Calculated properties

Formula; Symmetry; Case; Theory; Remark; Result; measured
trigonal Sb3Al3PAs5; P3m1; -; LDA; -; formation energy -0.01 eV/atom; -
monoclinic Hf3ZrS7Se; Cm; [010] axis strained uniaxially by +2.4%; PBE+D3(BJ); -; "lattice constant a 23.88 Å; lattice constant b 3.708 Å; lattice constant c 6.239 Å; density 5.778 g/cm³; mean distance to the nearest neighbour 2.544 Å; shortest distance from Zr to its first shell of neighbours 2.541 Å"; -
rhombohedral InAlPBi; R3m; -; MACE-MPA-0 (machine-learned potential); -; lowest optical phonon at the zone centre (negative if imaginary) 47.79 cm⁻¹; -
δ-CsSnI3; -; -; PBE0@PBE; -; calculated band gap 3.30 eV; -
Ag2CuSn; P3m1; at 5 GPa; PBE; -; volume 17.7 Å³/atom; -
orthorhombic ordered Ta0.5Nb0.5Bi; Imm2; -; r²SCAN; -; formation energy 0.40 eV/atom; -
scheelite-type SrWO4; -; under 2.5 GPa; rev-vdW-DF2; doubtful; mean electron effective mass 2.89 m_e; -
tetragonal TiFeCoPt; P4mm; [110] axis strained uniaxially by +1%; PBE; -; mean transverse strain -0.237 %; -
tetragonal YLuAl2O6; I-42m; -; r²SCAN; doubtful; hole mass (harmonic mean over directions) 1.314 m_e; -
rhombohedral MgZnAsBr; R3m; -; LDA; -; volume 26.5 Å³/atom; -
orthorhombic ordered Hf0.5Ti0.5O2; Pmmm; (001) in-plane biaxial strain of -2%; r²SCAN; -; "lattice constant a 3.036 Å; lattice constant b 6.516 Å; lattice constant c 6.736 Å; density 7.235 g/cm³; mean distance to the nearest neighbour 1.975 Å; shortest distance from Ti to its first shell of neighbours 1.917 Å"; unstrained Hf0.5Ti0.5O2 (Pbcn): density = 7.21 g/cm³
CoAl3; Pm-3m; +3% uniaxial strain along [111], other dimensions held; MEAM (force field); -; "energy relative to the unstrained cell 7.567 meV/atom; uniaxial stress, positive in tension 5.657 GPa"; -